At the DD-r2SCANH with spin-orbit coupling level, cristobalite-like GeSe2 (space group I-42d) shows an E_g^dir − E_g (DD-r2SCANH) of 0.36 eV.